Simulation summary

Within r2SCAN with HSE06's shift, glassy (TiO₂)₀.₅₂₈(Al₂O₃)₀.₂₂₇(ZrO₂)₀.₂₄₅ (remark: a learned potential made the glass) is found to have a calculated Eg (Tauc) of 4.29 eV and a RI at 633 nm of 2.128. Within r2SCAN with HSE06's shift, glassy Ag₁₅As₃₁Se₅₄ (remark: a learned potential made the glass; this method failed a lab check: Tauc gap, between like materials) is found to have a calculated Eg (Tauc) of 1.22 eV. glassy (SiO₂)₀.₅₈(MgO)₀.₃₇(ZrO₂)₀.₀₅ was studied in r2SCAN with HSE06's shift (remark: a learned potential made the glass), where its calculated Eg (Tauc) equals 5.88 eV and its RI at 633 nm equals 1.588. Within r2SCAN with HSE06's shift, glassy (In₂O₃)₀.₃₄₅(SnO₂)₀.₃₇₄(Ga₂O₃)₀.₀₉₄(ZnO)₀.₁₈₇ (remark: a learned potential made the glass) is found to have a calculated Eg (Tauc) of 2.17 eV and a RI at 633 nm of 2.089. glassy Ge₃₉Te₁₃Se₄₈ was studied in r2SCAN with HSE06's shift (remark: a learned potential made the glass; this method failed a lab check: Tauc gap, between like materials), where its calculated Eg (Tauc) equals 1.03 eV. Within r2SCAN with HSE06's shift, glassy Ge₃₃Te₂₁Se₃₄S₁₂ (remark: a learned potential made the glass; this method failed a lab check: Tauc gap, between like materials) is found to have a calculated Eg (Tauc) of 1.10 eV. Within r2SCAN with HSE06's shift, glassy (HfO₂)₀.₆₅₅(Y₂O₃)₀.₁₄₅(Al₂O₃)₀.₀₆₇(TiO₂)₀.₁₃₃ (remark: a learned potential made the glass) is found to have a calculated Eg (Tauc) of 4.22 eV and a RI at 633 nm of 2.062. glassy Ge₁₆Si₄₅Te₂₀Se₁₉ was studied in r2SCAN with HSE06's shift (remark: a learned potential made the glass; this method failed a lab check: Tauc gap, between like materials), where its calculated Eg (Tauc) equals 1.10 eV. Within r2SCAN with HSE06's shift, glassy (La₂O₃)₀.₄₈₁(ZrO₂)₀.₄(HfO₂)₀.₁₁₉ (remark: a learned potential made the glass) is found to have a calculated Eg (Tauc) of 5.24 eV and a RI at 633 nm of 2.087. glassy (Al₂O₃)₀.₂₄₂(HfO₂)₀.₄₁(ZrO₂)₀.₃₄₈ was studied in r2SCAN with HSE06's shift (remark: a learned potential made the glass), where its calculated Eg (Tauc) equals 5.41 eV and its RI at 633 nm equals 1.976. Within r2SCAN with HSE06's shift, glassy Al₀.₅Hf₀.₅O₁.₂₇₃N₀.₃₁₈ (remark: a learned potential made the glass) is found to have a calculated Eg (Tauc) of 4.48 eV and a RI at 633 nm of 2.027. Within r2SCAN with HSE06's shift, glassy Si₄₈Se₅₂ (remark: a learned potential made the glass; this method failed a lab check: Tauc gap, between like materials) is found to have a calculated Eg (Tauc) of 2.04 eV. Within r2SCAN with HSE06's shift, glassy As₆Sb₃₈Te₂₀Se₃₆ (remark: a learned potential made the glass; this method failed a lab check: Tauc gap, between like materials) is found to have a calculated Eg (Tauc) of 0.971 eV. Within r2SCAN with HSE06's shift, glassy Ga₁₁Sb₂₅Te₆₄ (remark: a learned potential made the glass; this method failed a lab check: Tauc gap, between like materials) is found to have a calculated Eg (Tauc) of 0.740 eV. Within r2SCAN with HSE06's shift, amorphous Al27Hf26Ta24Nb23 oxide (remark: a learned potential made the glass) is found to have a calculated Eg (Tauc) of 4.45 eV and a RI at 633 nm of 1.975. Within r2SCAN with HSE06's shift, glassy (HfO₂)₀.₉₁(MgO)₀.₀₉ (remark: a learned potential made the glass) is found to have a calculated Eg (Tauc) of 5.54 eV and a RI at 633 nm of 2.063.